Computed values

When Pt2PdLa2Ba (Pnma) is calculated with r²SCAN+rVV10, the density is 9.64 g/cm³, the energy above competing phases is 47 meV/atom, the cohesive energy is 5.53 eV/atom and the states at Fermi level is 0.60 per eV per atom.
We ran r²SCANh on Zn7CuGe8O23F (Pm) (no spin) and found that its density is 6.69 g/cm³.
Experiment gives Co (fcc, Fm-3m) a density of 8.8 g/cm³ (298 K) and a cohesive energy of 440 kJ/mol (heat of atomization at 298 K). We ran r2SCAN on β-cobalt (no spin) and found that its density is 9.85 g/cm³, its cohesive energy is 4.23 eV/atom and its states at Fermi level is 1.856 per eV per atom.
We ran r2SCAN on MnLuSi2 (C2/m) (no spin) and found that its density is 7.46 g/cm³, its cohesive energy is 4.67 eV/atom and its states at Fermi level is 1.03 per eV per atom.
We ran r2SCAN on Ta17SbN30 (Amm2) and found that its density is 9.74 g/cm³, its energy above competing phases is 41 meV/atom and its cohesive energy is 7.03 eV/atom.
When Al12K3O4N10 (I-42m) is calculated with r²SCAN+rVV10, the density is 2.57 g/cm³, the energy above competing phases is 99 meV/atom, the cohesive energy is 5.54 eV/atom and the states at Fermi level is 0.09 per eV per atom.
When TiHfMg2O6 (R3) is calculated with r²SCAN+U, the density is 5.70 g/cm³ and the energy above competing phases is 58 meV/atom.
We ran r2SCAN on Ag4Mg8ZnAl3Te16 (Pm) and found that its density is 4.53 g/cm³, its energy above competing phases is 32 meV/atom, its cohesive energy is 3.01 eV/atom and its states at Fermi level is 0.29 per eV per atom.
We ran r2SCAN on Ba2RhO4 (I4/mmm) and found that its density is 6.86 g/cm³, its energy above competing phases is 10 meV/atom, its cohesive energy is 5.13 eV/atom and its states at Fermi level is 0.40 per eV per atom.
We ran r2SCAN on SnIrTa (P4_2/mmc) and found that its density is 13.62 g/cm³, its cohesive energy is 6.42 eV/atom and its states at Fermi level is 0.062 per eV per atom.
We ran r2SCAN on SmRhIn (P-62m) and found that its density is 9.35 g/cm³, its energy above competing phases is 6 meV/atom and its states at Fermi level is 0.65 per eV per atom.
We ran r2SCAN on PdBe24Zn8Te31 (R3m) and found that its density is 5.24 g/cm³, its energy above competing phases is 57 meV/atom and its cohesive energy is 3.21 eV/atom.
We ran r2SCAN on AgVF6 (P21/c) and found that its density is 3.93 g/cm³ and its cohesive energy is 4.15 eV/atom.
We ran r²SCAN+rVV10 on InScSe2 (R-3m) and found that its density is 5.26 g/cm³, its energy above competing phases is 35 meV/atom and its cohesive energy is 4.42 eV/atom.
When TlRhO4H2 (Pm) is calculated with r²SCAN+rVV10, the density is 7.30 g/cm³, the energy above competing phases is 57 meV/atom and the cohesive energy is 3.98 eV/atom.
We ran r²SCAN+rVV10 on NaRb2 (P6_3/mmc) and found that its density is 1.44 g/cm³, its energy above competing phases is 62 meV/atom, its cohesive energy is 0.87 eV/atom and its states at Fermi level is 0.64 per eV per atom.